DFT results

Calculations on Co incorporated on the Nb sublattice (CoNb) in NNb<sub>2</sub> (space group P-31m) with RPBE on r2SCAN geometries (remark: not checked against measurements) yield a heat of solution of cobalt (references: bulk Co and bulk Nb) of 2.28 eV.
With optB86b-vdW on r2SCAN geometries, we obtain for Pt incorporated on the Al sublattice (PtAl) in Al<sub>3</sub>Ti (space group I4/mmm) (the lowest of the inequivalent sites) (remark: not checked against measurements) a heat of solution of platinum (references: bulk Pt and bulk Al) of -0.79 eV.
With PBEsol on r2SCAN geometries, we obtain for Au on C's site in TaC (space group Fm-3m) (rich limits set by the pure elements or spontaneous vacancies, ignoring other compounds) (remark: not checked against measurements) an Au impurity formation energy in the Ta-rich limit, referenced to bulk Au of 4.91 eV and an Au impurity formation energy in the C-rich limit, referenced to bulk Au of 5.34 eV.
Calculations on interstitial Al in WN (space group Pm-3m) with RPBE on r2SCAN geometries (remark: not checked against measurements) yield a heat of solution of Al from bulk aluminum of -1.28 eV.